{"compound": "reaction Al(C2H5)(EtCp)* → Al(EtCp)* + C2H5* on Al-terminated NiAl(100)", "method": "rev-vdW-DF2", "remark": "this method missed its lab check; an adsorbate's ring lies on the surface, and has nearly left its metal; the saddle is mainly another motion than the bond's breaking", "activation barrier from the adsorbed reactant [eV]": 0.56}
{"compound": "SiH3Cl* → SiH2Cl* + H* on Cl-precovered, Si-terminated CoSi2(111) (9.9 Cl/nm²)", "system": "1.12 nm² surface supercell", "method": "harmonic transition-state theory on RPBE//rev-vdW-DF2", "remark": "the layer has a lower arrangement that the search missed; the surface itself rearranges; the layer rearranges into a higher form than its reference, and a lower one may exist; may include a further rebuilding of the surface; DFT didn't follow the whole path", "log10 of the reaction probability per collision from the gas (300 °C, if the layer doesn't block it)": -23.7}
{"compound": "SiHI2 on the Si-terminated PtSi(011) surface (axes b < a < c) with a precoverage of 17.7 Pt per nm²", "system": "1.58 nm² surface supercell", "method": "rev-vdW-DF2", "remark": "a pose with a barely broken bond is lower; an adsorbed state may be short-lived", "shortest bond from adsorbate I to surface Pt [Å]": 2.64, "shortest bond from adsorbate Si to surface Pt [Å]": 2.43, "longest I-Si bond length within the adsorbate [Å]": 2.72, "Si-H bond length within the adsorbate [Å]": 1.50}
{"compound": "tetragonal barium metatitanate", "system": "titanium-site calcium", "method": "r²SCAN with HSE06 band edges + a polaron self-interaction correction", "remark": "the perfect host is probably unstable at 0 K; a charge may not be stable", "zero phonon line (electron capture at charge -1) [eV]": 2.85, "relaxation energy (electron capture at charge -1) [eV]": 0.93, "mean phonon energy (electron capture at charge -1) [meV]": 57, "lower bound on the Huang Rhys factor (electron capture at charge -1)": 16.3, "classical barrier to nonradiative capture (electron capture at charge -1) [eV]": 0.99, "emission width at 300 K (electron capture at charge -1) [eV]": 0.61}
{"compound": "Nb(110) surface carrying 1.1 adsorbed sulfur atoms per nm², with no termination before adsorption", "system": "surface unit cell of 0.92 nm²", "method": "r²SCAN+rVV10", "remark": "from a provisional projection", "mean ICOHP of the intact back bonds to Nb before the modification (surface Nb bonded to 1 S of the added atoms) [eV]": -2.13, "mean ICOHP of the intact back bonds to Nb after the modification (surface Nb bonded to 1 S of the added atoms) [eV]": -1.96}
{"compound": "amorphous oxide with a metal composition of In:Ga:Zn = 3:2:1", "system": "O atom (bonded to 3 In, 1 Ga and 1 Zn at 1.92 to 2.51 Å), defect-free quenched configuration #5", "method": "r²SCAN with semicore states", "remark": "such values missed their lab check; a learned potential made the glass", "quadrupole coupling C_Q of ¹⁷O [MHz]": 3.09}
{"compound": "the reaction H2* → 2 H* on Al-terminated Al3Ta(110) precovered with 21.5 H per nm²", "system": "1.4 nm² cell", "method": "harmonic transition-state theory on RPBE//rev-vdW-DF2", "remark": "the layer rearranges into a higher form than its reference, and a lower one may exist; the barrier may be too high, as the path starts above the reactants' lowest state; the layer is metastable; the products may have a lower form, or attract", "log10 of the backward rate constant in s⁻¹ (300 °C, per site at unit coverages)": 7.6}
{"compound": "rhombohedral LaAlO3", "space_group": "R-3c", "system": "Sr on La's site next to interstitial H, in its lowest form at each charge", "method": "HSE06 hybrid DFT", "remark": "rough, as the host's stress is far from linear; depends on the cell's size; not checked against measurements", "relaxation volume (charge +1, Fermi level at the valence band top) [Å³]": 4.5, "relaxation volume (charge +1, Fermi level at the conduction band bottom) [Å³]": 3.0}
{"compound": "amorphous oxide with a metal composition of In:Ga:Zn = 3:1:1", "system": "O atom (bonded to 4 In; 2.64 Å from the defect) at an O vacancy (charge 0; the missing O was bonded to 3 In and 1 Zn; nearest metals In at 2.0 Å, In at 2.1 Å, Zn at 2.5 Å, In at 2.7 Å and Zn at 2.9 Å)", "method": "LAK on r²SCAN geometries", "remark": "such values missed their lab check; a learned potential made the glass; it may ionize in a larger cell; the sign means little, as η is near 1", "quadrupole coupling C_Q of ¹⁷O [MHz]": 2.63}
{"compound": "the aqueous cleavage of the Si-Br bond of Si(SiH3)3-Br (a cluster model of silicon after a halogen's etch) by water (helped by HF)", "system": "3 further explicit waters, etchant at 1 mol/L, associative path", "method": "LC-ωPBE-D3(BJ)/SMD//B3LYP-D4", "remark": "this method missed its lab check; the change with temperature is unreliable; another of the molecules may react from a side branch more easily; rough, as its top isn't a saddle", "log10 of the Eyring rate per bond in s⁻¹ (80 °C, 1 mol/L of etchant)": 5.7}
{"compound": "α-aluminum(III) oxide", "space_group": "R-3c, no. 167", "system": "yttrium-carbon pair (Y_Al–C_Al), charge +2, spin 1/2, about C1 symmetry, nucleus: Al with 6 O at 1.81 to 2.01 Å, 2.01 Å from the atom with the most spin", "method": "PBEsol on HSE06 geometries", "remark": "the isotropic part lacks core polarization", "isotropic ²⁷Al hyperfine coupling a [MHz]": -11.4, "axial ²⁷Al hyperfine coupling b (A∥ = a + 2b) [MHz]": 0.48}
{"compound": "gas-phase dissociation Zr(tBu)(OMe)3⁻ → Zr(OMe)3 + tBu⁻", "method": "ωB97M-V//ωB97X-D3(BJ)", "remark": "not checked against measurements; the ion is at best metastable", "dissociation energy at 0 K [eV]": 2.37}
{"compound": "elemental silicon-I", "system": "tellurium-tellurium pair (Te_Si–Te_Si), spin-polarized, total moment 0 μB at charge state +2 and 1 μB at charge state +1", "method": "HISS", "remark": "it has rearranged away from the named sites", "mass-weighted displacement ΔQ between the charge states (+2/+1) [amu^½ Å]": 1.06, "largest displacement of an atom between the charge states (+2/+1) [Å]": 0.08}
{"compound": "single-layer CuInP2Se6 with the CuInP2S6 structure", "system": "at +1% biaxial strain, uniform polarization reversal at fixed lattice, starting with the dipole pointing up, s is the path length over all atoms", "method": "r²SCAN+rVV10", "remark": "not checked against measurements", "energy relative to the start at s = 0.24 Å [meV per 10-atom cell]": 17.4, "energy relative to the start at s = 0.48 Å [meV per 10-atom cell]": 55.0, "energy relative to the start at s = 0.73 Å [meV per 10-atom cell]": 93.1, "energy relative to the start at s = 1.01 Å [meV per 10-atom cell]": 123.6, "energy relative to the start at s = 1.25 Å [meV per 10-atom cell]": 136.2, "energy relative to the start at s = 1.51 Å [meV per 10-atom cell]": 136.6}
{"compound": "c-SrTiO3:Sb (Pm-3m) with Sb_Ti on 12.5% of Ti sites, 2.1×10²¹ cm⁻³", "system": "regularly spaced neutral dopants, constrained to the pristine r2SCAN cell, no SO coupling", "method": "TASK on r²SCAN geometries", "remark": "not checked against measurements; forms that distort the whole host were lower", "dopant scattering potential for electrons (rms matrix element times cell volume, between states 0.80 Å⁻¹ apart and 0.09 eV from the band edge) [eV Å³]": 71}
{"compound": "[Au(CH3N5)(OH)(H2O)2]²⁺ + CH2N5⁻ = [Au(CH3N5)2(OH)2]⁺ + H2O (aqueous)", "system": "ligand, in any protonation state: 5-aminotetrazolate", "method": "LC-ωPBE-D3(BJ)/SMD//B3LYP-D4 with no outer waters", "remark": "the same calculation in ωB97M-V/SMD missed its lab check; the method's mean absolute error on like measurements is 10.4 log units", "log10 of the binding constant at 25 °C": 27.0}
{"compound": "extra Co atom in amorphous SiO2 with one OH group per six Si", "system": "charge state -1, EF at midgap, averaged over the lowest-energy site of each cell", "method": "DD-PBE0 on r²SCAN geometries", "remark": "not checked against measurements; the glass is a bond-switching model; an electronic state is unsure", "solution energy (against a free Co atom) [eV]": 1.48}
{"compound": "Hf(NMe2)4 adsorbed on bare rutile GeO2(110)", "system": "coverage 0.93 per nm², reacted: split into HfC6H18N3 (on Ge and O) and C2H6N (on Ge), 1 Hf-N bond opened", "method": "r²SCAN+rVV10", "remark": "not checked against measurements; depends on the slab's thickness; other products may be lower", "reactive adsorption energy from the gas (negative if exothermic) [eV]": -4.62}
{"compound": "ferroelectric Pca2_1 Hf0.5Zr0.5O2(001) film sandwiched between Mo(110) electrodes under short-circuit conditions", "system": "8 cation monolayers, chemically ordered alloy, epitaxially strained bcc Mo, ideal abrupt monodomain, nonpolar reference cubic fluorite, W substituted for the electrode metal in the plane next to the film at the top interface", "method": "RPBE on r²SCAN+rVV10 geometries", "remark": "not checked against measurements", "difference between the polarities in the two interfaces' mean electron barrier (polarized up minus down) [eV]": 0.21, "energy difference between the polarities (polarized up minus down) [J/m²]": -0.23}
{"compound": "Mo2C (molybdenum hemicarbide)", "space_group": "Pbcn, no. 60", "system": "antimony interstitial", "method": "r2SCAN meta-GGA", "remark": "not checked against measurements", "solution energy (against bulk Sb) [eV]": 7.37}
{"compound": "B1 magnesium monoxide", "system": "lithium-gallium pair (Li_Mg–Ga_Mg), charge -1, spin 1/2, about C2v symmetry, nucleus: O with 1 Ga at 2.03 Å, 4 Mg at 2.07 to 2.10 Å and 1 Li at 2.21 Å, 2.03 Å from the atom with the most spin, mean of 2 alike", "method": "DD-PBE0 on HSE06 geometries", "remark": "this charge is never the stable one", "isotropic ¹⁷O hyperfine coupling a [MHz]": -107, "axial ¹⁷O hyperfine coupling b (A∥ = a + 2b) [MHz]": -10.4, "quadrupole coupling eQVzz/h of ¹⁷O [MHz]": -2.12, "net spin on the atom (in its Voronoi cell) [electrons]": 0.067}
{"compound": "surface reaction CH2CHCH(ads) + O(ads) → CH2CCH(ads) + OH(ads) on Rh(100)", "method": "r²SCAN+rVV10//rev-vdW-DF2", "remark": "not checked against measurements", "reaction energy (each species adsorbed separately) [eV]": -0.35}
{"compound": "baddeleyite-type hafnium(IV) oxide", "system": "silicon-calcium pair (Si_Hf–Ca_Hf), charge -1, spin 1/2, about C1 symmetry, nucleus: Hf with 7 O at 2.05 to 2.23 Å, 3.1 Å from the atom with the most spin", "method": "DD-PBE0 on HSE06 geometries", "remark": "this charge is never the stable one", "net spin on the atom (in its Voronoi cell) [electrons]": -0.004}
{"compound": "AlN(10-10) surface with each top-layer Al capped by one NH2 and each top-layer N by one H", "system": "band of the antisymmetric Al-N stretch of NH bonded to three Al (one mode per cell) at the reacting site before the step N-H* + MoO2Cl2 → N-MoO2Cl* + HCl, 0.9 nm² supercell", "method": "rev-vdW-DF2", "remark": "not checked against measurements; less sure, as it couples to atoms that were held", "infrared intensity (per cell, field normal to the surface) [km/mol]": 0.3}
{"compound": "gas-phase abstraction reaction of H atoms with Nb(CH3)3Cl2 to give Nb(CH2)(CH3)2Cl2 and H2", "method": "PBE0-D3(BJ)//ωB97X-D3(BJ)", "remark": "the same calculation in ωB97M-V missed its lab check on activation energies", "activation enthalpy at 298 K (from separated reactants, doublet path) [kJ/mol]": 10.1}
{"compound": "4H-carborundum", "space_group": "P6_3mc, no. 186", "system": "carbon-site beryllium, 4H polytype, charge +1, spin 3/2, on the quasi-cubic site of C, about C3v symmetry, nucleus: C with 4 Si at 1.85 to 1.90 Å, 3.09 Å from the atom with the most spin, mean of 3 alike", "method": "HSE06 hybrid DFT", "remark": "this charge is never the stable one", "principal ¹³C hyperfine value (smallest in size) [MHz]": 4.62, "principal ¹³C hyperfine value (middle in size) [MHz]": 5.16, "principal ¹³C hyperfine value (largest in size) [MHz]": 11.7, "core-polarization part of the isotropic ¹³C hyperfine coupling [MHz]": -2.28}
{"compound": "SiH3Cl(ads) → SiH2Cl(ads) + H(ads) on WSi2(112) (tetragonal, Si termination, Br precoverage 6.4 nm⁻²)", "system": "1.24 nm² surface supercell", "method": "rev-vdW-DF2", "remark": "the layer has a lower arrangement that the search missed; the surface itself rearranges; the layer rearranges into a higher form than its reference, and a lower one may exist", "Si-H distance in the transition state (breaking bond) [Å]": 2.18, "magnitude of the transition state's imaginary frequency (rigid slab) [cm-1]": 86, "net Bader charge on the adsorbate in the transition state [e]": -0.43, "zero-point correction to the forward barrier [eV]": -0.07}
{"compound": "TiSi (titanium monosilicide)", "space_group": "Pnma, no. 62", "system": "silicon-site potassium, chemical potentials bounded by the elemental phases or spontaneous vacancy formation, competing compounds not considered", "method": "optB86b-vdW on r²SCAN geometries", "remark": "not checked against measurements", "solution energy (Ti-rich, K from bulk K) [eV]": 4.95, "solution energy (Si-rich, K from bulk K) [eV]": 6.50}
{"compound": "Ga-Zn-O in the amorphous phase (Ga:Zn at. ratio 1:5)", "system": "H atom (neighbours Zn at 1.70 Å (which has 2 O), Zn at 2.04 Å (3 O), Zn at 2.05 Å (5 O); nearest O at 2.50 and 2.55 Å) at an O vacancy with one H 2.4 Å away (charge -1; as H on metal; the missing O was bonded to 4 Zn; the metals nearest to the vacant site are Zn at 1.6 Å, Zn at 1.6 Å, Zn at 1.8 Å, Zn at 2.3 Å and Zn at 3.2 Å)", "method": "r2SCAN meta-GGA", "remark": "such values missed their lab check, which had only other elements; a learned potential made the glass; the structure isn't a minimum in HSE06; it may ionize in a larger cell; metals trap two of the electrons, and in HSE06 such forms are almost never as stable as charge +1", "quadrupole coupling C_Q of ²H [MHz]": 0.043, "field-gradient asymmetry η": 0.19}
{"compound": "addition channel of the gas-phase WOF4 + SiH4 reaction leading to W(SiH3)(OH)F4", "method": "PW6B95-D3(BJ)//ωB97X-D3(BJ)", "remark": "not checked against measurements", "reaction enthalpy at 298 K [kJ/mol]": 96.4}
{"compound": "zinc substituting for hafnium near the interface of amorphous HfO2 on amorphous In3GaZn2O8", "system": "5.4 Å deep in the a-HfO2 layer measured from interface 1, bonded to 6 O", "method": "TASK", "remark": "one site in one model; a metastable level in HSE06; involves a charge at which the stack's own anions bond to each other; the same calculation in HSE06 missed its lab check", "transition level above valence band of amorphous In3GaZn2O8 (0/-1) [eV]": 0.44}
{"compound": "magnesium aluminium oxide spinel", "space_group": "Fd-3m, no. 227", "system": "aluminum-site potassium", "method": "r²SCAN with HSE06 band edges", "remark": "a further charge may be stable", "highest stable charge [e]": 0.00, "lowest stable charge [e]": -2}